Calculated properties

hybrid DFT (HSE06) run on zinc-blende GaAs [F-43m], As on Ga's site next to Ga on As's site, charge -1, spin 1/2, about C3v symmetry, nucleus: Ga with 4 As at 2.45 to 2.46 Å, 9.32 Å from the atom with the most spin (remark: this charge is never the stable one; rough, as it's sensitive to the k-mesh; the isotropic part lacks core polarization) finished: smallest-magnitude principal value of the ⁶⁹Ga hyperfine tensor = 12.4 MHz, gallium-69 hyperfine parameter along the principal axis of second-strongest coupling = 12.4 MHz, gallium-69 hyperfine parameter along the principal axis of strongest coupling = 12.8 MHz
hybrid DFT (HSE06) run on β-Ga2O3 [C2/m], W on Ga's site, charge +1, spin 1, on the Ga site with 6 O at a mean 2.00 Å, about C1 symmetry, nucleus: Ga with 4 O at 1.82 to 1.86 Å, 3.41 Å from the atom with the most spin (remark: the isotropic part lacks core polarization) finished: smallest-magnitude principal value of the ⁶⁹Ga hyperfine tensor = 31.1 MHz, gallium-69 hyperfine parameter along the principal axis of second-strongest coupling = 31.3 MHz, gallium-69 hyperfine parameter along the principal axis of strongest coupling = 36.0 MHz
hybrid DFT (HSE06) run on gallium mononitride, As_{N}-P_{N} complex, charge +1, spin 1/2, about C1 symmetry, nucleus: Ga with 3 N at 1.92 to 1.93 Å and 1 As at 2.29 Å, 2.29 Å from the atom with the most spin, the higher in isotropic coupling's size of 2 such (remark: the isotropic part lacks core polarization) finished: smallest-magnitude principal value of the ⁶⁹Ga hyperfine tensor = -30.5 MHz, gallium-69 hyperfine parameter along the principal axis of second-strongest coupling = -31.7 MHz, gallium-69 hyperfine parameter along the principal axis of strongest coupling = -35.0 MHz
hybrid DFT (HSE06) run on gallium monophosphide, Au_{Ga} defect, charge -1, spin 1/2, about Cs symmetry, nucleus: Ga with 4 P at 2.32 to 2.37 Å, 5.95 Å from the atom with the most spin (remark: the isotropic part lacks core polarization) finished: smallest-magnitude principal value of the ⁶⁹Ga hyperfine tensor = 32.4 MHz, gallium-69 hyperfine parameter along the principal axis of second-strongest coupling = 32.5 MHz, gallium-69 hyperfine parameter along the principal axis of strongest coupling = 44.8 MHz